First-principles data

Formula  Space group  Functional  Assured N$_v$*K* for holes (HSE06)  Assured hole DOS mass m$_{dh}$ calculated with the HSE06 hybrid functional [m₀]  Electron Fermi-surface complexity factor calculated with the HSE06 hybrid functional  HSE06 conduction-band effective mass in the light-mass direction [m₀]  HSE06 electron effective mass along the heaviest direction [m₀]  Minimum same-k energy spacing from the lowest conduction band to the next near the conduction band minimum in HSE06 [eV]
Zn$_3$SbI$_2$Cl  Pm  hybrid DFT (HSE06)  3.0  0.69  1  0.24  0.29  0.44